Task: estimate the r²SCAN+U result for AgCoPdO4 in Imma.
Answer: single-crystal elastic constant C44 60.0 GPa, single-crystal elastic constant C55 49.9 GPa and single-crystal elastic constant C66 31.7 GPa

Task: estimate the DFT (r2SCAN) result for Sr4RhO6 in R-3c.
Answer: single-crystal elastic constant C11 163 GPa, single-crystal elastic constant C12 73.1 GPa, single-crystal elastic constant C13 64.3 GPa, single-crystal elastic constant C33 220 GPa, single-crystal elastic constant C44 60.6 GPa and single-crystal elastic constant C14 4.3 GPa

Task: estimate the r²SCAN+rVV10 result for Ca5YTe6 in C2/m.
Answer: single-crystal elastic constant C46 13.1 GPa

Task: estimate the DFT (r2SCAN) result for ScZr in Pnma.
Answer: single-crystal elastic constant C11 134 GPa, single-crystal elastic constant C12 46.4 GPa, single-crystal elastic constant C13 45.3 GPa, single-crystal elastic constant C22 135 GPa, single-crystal elastic constant C23 46.1 GPa and single-crystal elastic constant C33 135 GPa

Q: What does r²SCAN+rVV10 give for AuGaSe2 in P42/m?
A: The single-crystal elastic constant C16 is 1.5 GPa.

Task: estimate the r²SCAN+rVV10 result for Ca4Te3S in P2/c.
Answer: single-crystal elastic constant C11 84.1 GPa, single-crystal elastic constant C12 23.0 GPa, single-crystal elastic constant C13 29.8 GPa, single-crystal elastic constant C22 83.4 GPa, single-crystal elastic constant C23 29.6 GPa and single-crystal elastic constant C33 77.1 GPa

Task: estimate the DFT (r2SCAN) result for PrCuAl3 in I4mm.
Answer: single-crystal elastic constant C11 164 GPa, single-crystal elastic constant C12 36.8 GPa, single-crystal elastic constant C13 66.1 GPa, single-crystal elastic constant C33 138 GPa, single-crystal elastic constant C44 70.8 GPa and single-crystal elastic constant C66 64.2 GPa

Task: estimate the r²SCAN+rVV10 result for NbSeBr3 in P2/c.
Answer: single-crystal elastic constant C44 2.2 GPa, single-crystal elastic constant C55 9.3 GPa, single-crystal elastic constant C66 1.8 GPa, single-crystal elastic constant C15 -2.0 GPa, single-crystal elastic constant C25 0.7 GPa and single-crystal elastic constant C35 -7.5 GPa